DFT results

Compound, Space group, Case, Theory, Remark, Result
MgTl2MnF6, Fm-3m, "S substituting for F, 1 in 18", DD-RSH-CAM, -, computed energy separation between the highest filled and lowest empty states 0.000 eV; maximum local spin moment 4.546 Bohr magnetons
Y4Ge7, P2_1, "neutral Ge vacancy (site 1 of 4), 44-atom supercell", HSE06, -, computed energy separation between the highest filled and lowest empty states 0.000 eV
orthorhombic Cu3AsS4, -, -, revPBE0, -, computed energy separation between the highest filled and lowest empty states 2.010 eV
KBPO4F, Cc, "neutral P vacancy, 48-atom supercell", DD-RSH-CAM, -, computed energy separation between the highest filled and lowest empty states 7.847 eV; total spin moment per cell 1 Bohr magnetons; maximum local spin moment 0.679 Bohr magnetons
Sr2SnO4, P42/ncm, "Cr substituting for Sn, 1 in 4", HSE06, -, computed energy separation between the highest filled and lowest empty states 2.562 eV; total spin moment per cell 2 Bohr magnetons; maximum local spin moment 1.798 Bohr magnetons
Zn3S2Te, P3m1, "Sb-on-Te substitution, substitution level 1/4", PBEsol, "doubtful: the moment doesn't fit the electron count, so bands are partly filled on this k-mesh", computed energy separation between the highest filled and lowest empty states 0.000 eV
CuSiO3, Pmma, "P substituting for Cu, 1 in 6", HSE03, not the ground state, computed energy separation between the highest filled and lowest empty states 1.304 eV; total spin moment per cell 4 Bohr magnetons; maximum local spin moment 0.756 Bohr magnetons
AuCoO2, P6_3/mmc, "neutral interstitial H, 32-atom supercell", HSE06, -, computed energy separation between the highest filled and lowest empty states 0.000 eV
In7GaTe8, C2, "Cd-on-In substitution (site 5 of 5), substitution level 1/14", HSE06, -, computed energy separation between the highest filled and lowest empty states 0.000 eV
In5Ga3As8, R3, -, optB88-vdW, -, computed energy separation between the highest filled and lowest empty states 0.036 eV
Al3B3P4As2, Cm, "neutral As vacancy (4-fold site), 48-atom supercell", PBEsol, -, computed energy separation between the highest filled and lowest empty states 0.092 eV
Ga6PAs2Sb3, P1, "neutral Ga vacancy (site 6 of 6), 24-atom supercell", WC, -, computed energy separation between the highest filled and lowest empty states 0.000 eV
ZrTi3C2Se2, P3m1, "neutral Ti vacancy (site 2 of 3), 32-atom supercell", OFR2, -, computed energy separation between the highest filled and lowest empty states 0.000 eV
AgNCO, P2_1/m, "Ta-on-Ag substitution, substitution level 1/8", HISS, -, computed energy separation between the highest filled and lowest empty states 1.483 eV; total spin moment per cell 2 Bohr magnetons; maximum local spin moment 0.797 Bohr magnetons
B-V2O5, -, "Ag-on-vanadium substitution, substitution level 1/8", HSE06, -, computed energy separation between the highest filled and lowest empty states 1.141 eV
ZrSn4S2Se8, P3m1, "neutral Sn vacancy (site 3 of 4), 45-atom supercell", r²SCAN+D3(BJ), doubtful: the cell's symmetry or starting geometry may have kept it from a lower structure, computed energy separation between the highest filled and lowest empty states 0.000 eV
Ag3SbS2Se2, C2, "Te-on-S substitution, substitution level 1/8", HSE06, -, computed energy separation between the highest filled and lowest empty states 0.769 eV
TaNbP2, Pc, "neutral P interstitial, 32-atom supercell", vdW-DF3-opt2, -, computed energy separation between the highest filled and lowest empty states 0.000 eV
α-Mg2C3, -, "Re-on-Mg substitution, 6.25% Re-doped", r2SCAN, -, computed energy separation between the highest filled and lowest empty states 0.121 eV
kyanite (Al2SiO5), -, "Li-on-Si substitution (site 2 of 2), substitution level 1/8", DSH, -, computed energy separation between the highest filled and lowest empty states 4.668 eV; total spin moment per cell 3 Bohr magnetons; maximum local spin moment 0.823 Bohr magnetons
AuCuTeSe3, P2_1/m, "Nb-on-Te substitution, substitution level 1/4", PBEsol, -, computed energy separation between the highest filled and lowest empty states 0.000 eV
Al4CO4, Cmc2_1, "Re-on-Al substitution (site 3 of 3), substitution level 1/16", AM05, -, computed energy separation between the highest filled and lowest empty states 0.231 eV
In7GaTe2Se6, P3m1, "neutral In vacancy (site 6 of 7), 48-atom supercell", DD-RSH-CAM, "doubtful: the step to a band edge, which was taken from another method's bands, may not hold here", computed energy separation between the highest filled and lowest empty states 0.000 eV
rhombohedral BiFeO3, -, "Mo-on-Fe substitution, substitution level 1/6", HISS, -, computed energy separation between the highest filled and lowest empty states 2.336 eV; total spin moment per cell 2 Bohr magnetons; maximum local spin moment 4.146 Bohr magnetons
hexagonal HgO, -, "Au-on-Hg substitution, substitution level 1/12", vdW-DF-cx, -, computed energy separation between the highest filled and lowest empty states 0.000 eV
Na2AuSn3, P6_3/mmc, -, PBEsol+D3, -, computed energy separation between the highest filled and lowest empty states 0.000 eV
wolframite-type NiMoO4, -, "Si-on-Mo substitution, substitution level 1/4", PBEsol, not the ground state, computed energy separation between the highest filled and lowest empty states 0.000 eV
MgCd7SSe7, P3m1, "Al-on-Cd substitution (site 6 of 7), substitution level 1/21", r2SCAN, -, computed energy separation between the highest filled and lowest empty states 0.000 eV
RbCrCl3, P-1, "neutral Cr vacancy (4-fold site), 30-atom supercell", HSE06, not the ground state, computed energy separation between the highest filled and lowest empty states 2.238 eV; total spin moment per cell 18 Bohr magnetons; maximum local spin moment 3.608 Bohr magnetons
413 MAX phase Ti4AlN3, -, "Ca-on-Ti substitution (3-fold site), 3.12% Ca-doped", HSE06, -, computed energy separation between the highest filled and lowest empty states 0.000 eV
In8PAs6Sb, Cm, -, SCAN+rVV10, -, computed energy separation between the highest filled and lowest empty states 0.000 eV
CdHg4Te5, Cm, "Al-on-Hg substitution (site 2 of 2), substitution level 1/12", PBEsol, -, computed energy separation between the highest filled and lowest empty states 0.000 eV